First-principles data

barium hexafluorostannate (Fm-3m, No. 225) by LDA => electron effective mass 0.72 m_0